Computed values

- monoclinic C2H8Co3O10S2 (space group P2_1/c): r²SCAN+rVV10 conduction-band density-of-states effective mass 14 m_0, effective DOS Nc (T = 300 K) 1.4e+21 per cm³, splitting between the lowest CB and the next like-spin CB 0.09 eV, effective mass of holes 18 m_0, hole DOS mass mdh 12 m_0, effective density of states in the valence band at 300 K 9.9e+20 per cm³
- orthorhombic MgCeN2 (space group Pnma): r²SCAN conduction-band density-of-states effective mass 12 m_0, effective DOS Nc (T = 300 K) 9.9e+20 per cm³, CB1–CB2 separation 0.00 eV, effective mass of holes 1.5 m_0, hole DOS mass mdh 4.5 m_0, effective density of states in the valence band at 300 K 2.4e+20 per cm³